Calculated properties

CsLaSi$_{4}$ (No. 47), constrained to the RbLaSi$_{4}$ lattice by GGA-PBEsol => ⟨d$_{NN}$⟩ 2.680 Å, average distance from the Cs site to its 16 nearest neighbors 3.854 Å
FeZn13 (C2/m), +2% biaxial strain in the (001) plane, other dimensions held by GGA-PBE => ⟨d$_{NN}$⟩ 2.601 Å, shortest Zn–X distance (X in the first shell) 2.556 Å, maximum distance from Zn to its first-shell neighbors 3.231 Å
CaSnS$_{3}$ (No. 99), constrained to the CaTiS$_{3}$ lattice by GGA-PBE => ⟨d$_{NN}$⟩ 2.498 Å, average distance from the Sn site to its 5 nearest neighbors 2.472 Å
GeBiScTe$_{4}$, sheet by r²SCAN => ⟨d$_{NN}$⟩ 2.963 Å, separation of the outermost nuclei along the surface normal 10.67 Å, unit cell dimension a 4.269 Å, average distance from the Sc site to its 6 nearest neighbors 2.983 Å
In$_{3}$Ge$_{2}$ (No. 12), constrained to the In$_{3}$Sn$_{2}$ lattice by GGA-PBE => ⟨d$_{NN}$⟩ 3.125 Å, average distance from the Ge site to its 12 nearest neighbors 3.440 Å
CuAu-I ordered InGaAs2 (P-4m2), +1.5% biaxial strain in the (001) plane, other dimensions held by GGA-PBE => ⟨d$_{NN}$⟩ 2.583 Å, shortest In–X distance (X in the first shell) 2.675 Å, maximum distance from In to its first-shell neighbors 2.675 Å
Sc$_{2}$BiAlO$_{6}$ (No. 146), [0001] axis strained by +2%, remaining dimensions unchanged by GGA-PBEsol => ⟨d$_{NN}$⟩ 2.010 Å, shortest Al–X distance (X in the first shell) 1.944 Å, maximum distance from Al to its first-shell neighbors 1.986 Å
Au (Fm-3m) by GGA-PBEsol (remark: doubtful) => ⟨d$_{NN}$⟩ 2.901 Å, average distance from the Au site to its 12 nearest neighbors 2.901 Å